monoclinic WTiSn2Se8 [No. 12], (001)-plane biaxial strain: +1%, cell clamped out of plane by MACE-MPA-0 (machine-learned potential) -> energy relative to the unstrained cell 0.969 meV/atom, mean in-plane stress, positive in tension 0.583 GPa
chalcopyrite cadmium tin arsenide, (001)-plane biaxial strain: +3%, cell clamped out of plane by mBEEF -> energy relative to the unstrained cell 15.50 meV/atom, mean in-plane stress, positive in tension 2.970 GPa